{"formula": "InGa2BP4", "sg": "No. 6", "xc": "GFN1-xTB (tight binding)", "remark": "without LO-TO splitting", "highest zone-center phonon [cm⁻¹]": 527}